DFT results

HSE06-D3(BJ)//r²SCAN+rVV10 predicts that bis(tert-butylimido)bis(dimethylamido)molybdenum adsorbed on OH/NH-covered β-Si3N4(0001), with 6.0 OH nm⁻² and 6.0 NH nm⁻² (in-plane cell area 1.50 nm²) (remark: not checked against measurements; the slab has a lower form) has a molecular adsorption energy, E(surface + molecule) − E(surface) − E(molecule) of -1.18 eV.
DFT-r2SCAN predicts that an interstitial H2O (molecular or as 2 OH) in a-In-Ga-Zn-O with In:Ga:Zn = 5:1:3 (at a site beside a void where it rests at charge 0 as two hydroxyls, with O bonded to In at 2.11 Å, Zn at 2.12 Å, In at 2.28 Å, and O bonded to Zn at 2.13 Å, In at 2.28 Å, Zn at 2.37 Å, Zn at 2.50 Å) (remark: a learned potential made the glass; not checked against measurements, and a related check on crystals missed; one site in one model) has an energy of two hydroxyls relative to the intact molecule of -0.96 eV.
r²SCAN-D4/SMD//B3LYP-D4 with 12 explicit outer waters predicts that the aqueous equilibrium [Ta(C2H3O2)(OH)4(H2O)] + C2H4O2 ⇌ [Ta(C2H3O2)2(OH)3] + 2 H2O (ligand, in any protonation state: acetate) (remark: not checked against measurements, and ωB97M-V/SMD's mean absolute error on binding constants is 1.8 log units) has a logarithm of the equilibrium constant (log_10 K) at 25 °C of -1.9.
a collision-limit estimate on PBE0-D3(BJ) predicts that the gas-phase reaction [BaEt2]2 → 2 BaEt2 (remark: not checked against measurements) has an upper bound on log10(k∞/s⁻¹) at 200 °C of -1.5, an upper bound on log10(k∞/s⁻¹) at 300 °C of 2.1 and an upper bound on log10(k∞/s⁻¹) at 400 °C of 4.7.
PBEsol (partly with r²SCAN force constants) + T-matrix and Boltzmann transport gives N at an interstitial site in C (space group No. 227) (defect charge -1, concentration 1e20 cm⁻³, carrier-phonon scattering not included) (remark: the same calculation in r2SCAN missed its lab check on dopants that give free carriers; from a small supercell, whose images affect the defect strongly) a κ_lat at 300 K with defect-induced IFC changes alone (defect mass set to zero) of 1050 W/(m K).
DFT-PBEsol predicts that HfCoP (space group Pnma) (r2SCAN structure, axes b < a < c) has a (ρ₀λ)_a, constant mean free path of 193 ×10⁻¹⁶ Ω m², a (ρ₀λ)_b, constant mean free path of 104 ×10⁻¹⁶ Ω m², a c-axis ρ₀λ figure of merit in the constant-mean-free-path approximation of 145 ×10⁻¹⁶ Ω m² and a ρ×λ figure of merit (constant mean free path, from the isotropic average of the conductivity tensor) of 138 ×10⁻¹⁶ Ω m².
transition-state theory on r²SCAN+rVV10 with PBEsol's prefactor gives a single Ir adatom at a close-packed step of Ta(110) (remark: this method missed its lab check on barriers; the program warned about an electronic state; the slab's magnetism may be an artefact; the prefactor is assumed, and may be tenfold off) an interlayer mass-transport rate per path, exchange mechanism, downward, at 25 °C of 0.21 s⁻¹, an interlayer mass-transport rate per path, exchange mechanism, downward, at 100 °C of 78 s⁻¹, an interlayer mass-transport rate per path, exchange mechanism, downward, at 250 °C of 65000 s⁻¹ and an interlayer mass-transport rate per path, exchange mechanism, downward, at 400 °C of 2.7e+06 s⁻¹.
DFT-HSE06 gives Zr replacing Cu in cuprite Cu2O (remark: this charge state isn't settled) a Zr–O nearest-neighbour bond length for charge +3 of 2.00 Å, a Zr dopant offset from the lattice site at q = +3 of 1.27 Å, a Zr–O nearest-neighbour bond length for charge +1 of 1.97 Å and a Zr dopant offset from the lattice site at q = +1 of 1.63 Å.
HSE06 on r²SCAN geometries predicts that an O atom (bonded to 2 In and 2 Zn; 3.09 Å from the defect) at an O vacancy (charge +2; the missing O was bonded to 3 In; nearest metals In at 1.9 Å, In at 2.1 Å, In at 2.6 Å, Zn at 2.9 Å and Zn at 3.3 Å) in amorphous In-Zn-O with In:Zn = 1:1 (remark: such values missed their lab check; a learned potential made the glass) has a NQCC C_Q for ¹⁷O of 3.32 MHz.
HISS predicts that a Si dangling bond (backed by two Si and one O) near the interface of Hf0.5Zr0.5O2/SiO2 on Si(001) (0.5 Å into the Si from interface 4, the lower (001) face of Si against SiO2) (remark: one site in one model; the same calculation in HSE06 failed its lab check) has a Hubbard U of the defect level, U_eff, with q = 0 as the middle charge state of 1.09 eV.
harmonic transition-state theory on optB88-vdW//rev-vdW-DF2 predicts that the reaction AlH(hfac)* → Al(hfac)* + H* on Rh(111) (hfac: hexafluoroacetylacetonate) (remark: the same calculation in rev-vdW-DF2 missed its lab check on barriers) has a log10(k1/s⁻¹), forward step, T = 200 °C of 12.5, a log10(k1/s⁻¹), forward step, T = 300 °C of 12.7, a log10(k1/s⁻¹), forward step, T = 400 °C of 12.8 and a log10 of the site-normalized backward rate constant in s⁻¹ at unit coverages, 300 °C of 12.8.
r²SCAN-D4//ωB97X-D3(BJ) gives the gas-phase reaction Hf(CH3)2Cp2 + SiH(OSiH3)3 → HfH(CH3)2Cp + Si(OSiH3)3(cyclo[CHCHCHCHCH]) (second reactant: a molecular model of a hydride; surface modeled: silica) (remark: not checked against measurements) an enthalpy of reaction at 298 K of 161.3 kJ/mol.
a mean-field microkinetic model on rev-vdW-DF2 (worse than guessing on published processes) predicts that thermal ALD of Ru on Ru(10-15) from Ru(2,3-dimethylbutadiene)(CO)3, followed by H2O (doses: 10 Pa for 2 s then 100 Pa for 10 s, with 5 s purges, dmbd: 2,3-dimethylbutadiene) (remark: this model missed its lab check; every site acts as a step edge in the model; the model has no sink for the precursor's carbon, so any that stays limits growth; the precursor may go on decomposing, so the real window may end far lower; the film may be impure) has a lower limit of the ALD temperature window (scanned from 50 to 400 °C) of 200 °C.
r²SCAN-D4//ωB97X-D3(BJ) gives the ionizing electron–Se(NH2)2 collision producing Se(NH2) + NH2⁺ + 2e in the gas phase (remark: not checked against measurements) a thermochemical onset at 0 K of 13.22 eV.
r²SCAN-D4/SMD//B3LYP-D4 predicts that the aqueous cleavage of the Si-O bond of SiH(OH)2-OSiH3 (a cluster model of hydrogen silsesquioxane) by H3PO4 (3 further explicit waters, etchant at 1 mol/L, a second alternative to the lowest path found, associative path) (remark: this method missed its lab check) has a Gibbs energy of activation at 25 °C taken as the largest increase from the reactants or any preceding minimum of 59.7 kJ/mol.
HISS + transition-state theory with r²SCAN prefactors predicts that an O vacancy holding two H in amorphous In-Ga-Zn oxide (In:Ga:Zn = 2:3:1) (mean over sites) (remark: a learned potential made the glass; not checked against measurements; in r2SCAN it would probably ionise first at some sites; a larger cell would probably lower r2SCAN's barrier at some sites) has a log₁₀(k/s⁻¹), 2 M–H → H2 via the lowest barrier, charge state 0, 100 °C of -8.4, a log₁₀(k/s⁻¹), 2 M–H → H2 via the lowest barrier, charge state 0, 250 °C of -2.2 and a log₁₀(k/s⁻¹), 2 M–H → H2 via the lowest barrier, charge state 0, 400 °C of 1.4.